DFT results

Task: estimate the r²SCAN result for Sn3AgPd4Sr2 (#115).
Answer: palladium 4d occupation number per atom 9.4, occupied Pd 4d band center relative to the Fermi level -3.09 eV, silver 4d occupation number per atom 9.9, occupied Ag 4d band center relative to the Fermi level -4.68 eV, tin 5s occupation number per atom 1.5 and occupied Sn 5s band center relative to the Fermi level -7.56 eV